Computed values

monoclinic HfSbO₄ [C2/m] | vdW-DF2 | heat of formation: -2.36 eV/atom
cubic Co₂O₃ [Ia3̄] | r2SCAN | heat of formation: -1.21 eV/atom
trigonal InAlPBi [P3m1] | PBEsol | heat of formation: 0.00 eV/atom
Mg5Hg2Se3Te4 [R3m] | PET-OMat-S+D3(BJ) (machine-learned potential) | heat of formation: -0.73 eV/atom
rhombohedral ordered Sn₀.₅Ge₀.₂Si₀.₃ [R3m] | MACE-MPA-0 (machine-learned potential) | heat of formation: 0.11 eV/atom
Pb2CdBeS4 [P3m1] | HSE06 | heat of formation: -0.52 eV/atom
monoclinic Ag₈ScZr [C2/m] | PBEsol | heat of formation: -0.09 eV/atom
tetragonal RhIrFe₂Zr₄ [P4/mmm] | N12 (remark: doubtful: it includes the strain energy of another functional's geometry) | heat of formation: -0.54 eV/atom
Al2F3 [C2/m] | MS2 (remark: doubtful: it includes the strain energy of another functional's geometry) | heat of formation: -2.38 eV/atom
orthorhombic IrLaGe₂ [Cmcm] | r2SCAN | heat of formation: -0.89 eV/atom
tetragonal AlCd₂CuTe₄ [I4̄2m] | HSE06 | heat of formation: -0.54 eV/atom
cubic Ga₃Pu [Pm3̄m] | PBEsol | heat of formation: -0.53 eV/atom
Pt8Zr [I4/mmm] | BLYP | heat of formation: -0.52 eV/atom
rhombohedral Sn₆InCu [R3̄] | PBEsol | heat of formation: 0.04 eV/atom
SrPdZnAs2 [I-4m2] | LDA (remark: doubtful: it includes the strain energy of another functional's geometry) | heat of formation: -0.65 eV/atom
rhombohedral ZnCrO₂ [R3̄m] | mBEEF (remark: doubtful: it includes the strain energy of another functional's geometry) | heat of formation: -1.69 eV/atom
orthorhombic CoPtFe₅Mn [Amm2] | GAM | heat of formation: -0.11 eV/atom
YPd2Pb2 [I4/mmm] | PET-MAD-S 1.6 (machine-learned potential) (remark: doubtful: it relaxed to a cell whose proportions differ from the given one's by over 8%) | heat of formation: -0.38 eV/atom
TbRu2GeC [Cmcm] | PET-OMat-S (machine-learned potential) | heat of formation: -0.50 eV/atom
Ta2CoAl4 [Cm] | MS-PBEl (remark: doubtful: it includes the strain energy of another functional's geometry) | heat of formation: -0.22 eV/atom
tetragonal Al₃NiMn₂ [P4/mmm] | LDA | heat of formation: -0.35 eV/atom
Mg3TiRh4 [P4/mmm] | LAK (remark: doubtful: it includes the strain energy of another functional's geometry) | heat of formation: -0.69 eV/atom
orthorhombic Hf₃SiO [Cmcm] | MS-B86bl (remark: doubtful: it includes the strain energy of another functional's geometry) | heat of formation: -1.36 eV/atom
monoclinic LiYBaS₃ [P2₁/m] | AM05 (remark: doubtful: it includes the strain energy of another functional's geometry) | heat of formation: -1.90 eV/atom